Computed values

According to r2SCAN+rVV10, the (110) facet of Cu1 Li2 Sb1 in F-43m has an IP of 3.37 eV.
According to r2SCAN, the (0001) facet of Ca3 O4 Zn1 in R-3c has an IP of 3.93 eV.
At the r2SCAN level, the (10-10) facet of CTGS in P321 shows an IP of 6.73 eV.
At the r2SCAN+U level, the (10-14) facet of Ca1 O2 V1 in R-3m shows an IP of 1.93 eV.
According to r2SCAN, the (100) facet of pseudocubic Si3P4 in P-43m has an IP of 5.34 eV.
At the r2SCAN level, the (011) surface of PbW2O8 in P2/c shows an IP of 9.09 eV.
According to r2SCAN, the (11-20) surface of As4S10 in R3c has an IP of 6.85 eV.
At the r2SCAN+rVV10 level, the (0001) facet of zinc tetracyanoborate in P-3m1 shows an IP of 10.08 eV.
At the r2SCAN+rVV10 level, the (001) facet of Bi1 Ca2 in I4/mmm shows an IP of 2.80 eV.
According to r2SCAN+U, the (100) facet of Mn3 Ni2 O8 in C2/m has an IP of 5.91 eV.
According to r2SCAN+rVV10, the (100) facet of stephanite (Ag5SbS4) has an IP of 5.25 eV.
At the r2SCAN level, the (10-14) facet of B2 O6 Sc1 Y1 in R-3 shows an IP of 6.65 eV.
At the r2SCAN+rVV10 level, the (11-1) surface of Cs2SiS3 in C2/m shows an IP of 4.28 eV.
At the r2SCAN+rVV10 level, the (100) surface of orthorhombic ZnSiN2 in Pna21 shows an IP of 5.69 eV.
At the r2SCAN+rVV10 level, the (0001) facet of Bi2 Ge1 Te4 in R-3m shows an IP of 5.40 eV.
According to r2SCAN, the (11-23) facet of O13 Ti8 in R-3 has an IP of 3.70 eV.
According to r2SCAN+rVV10, the (100) surface of SiSe in Pnma has an IP of 4.32 eV.
According to r2SCAN, the (100) surface of Ca2NH in Fd-3m has an IP of 3.10 eV.
According to r2SCAN+rVV10, the (111) facet of K1 Na2 Sb1 in Fm-3m has an IP of 2.17 eV.
According to r2SCAN+rVV10, the (011) facet of magnesium chromate in Cmcm (NM calculation) has an IP of 7.85 eV.
According to r2SCAN+rVV10, the (010) surface of ScInS3 in Cmc21 has an IP of 6.74 eV.
At the r2SCAN level, the (11-20) facet of Ag1 Na3 S2 in R-3c shows an IP of 3.99 eV.
At the r2SCAN level, the (0001) facet of Al1 Si1 Te1 in R-3m shows an IP of 5.06 eV.
According to r2SCAN, the (001) facet of Ag1 Ga1 O8 Se2 in C2/m has an IP of 6.23 eV.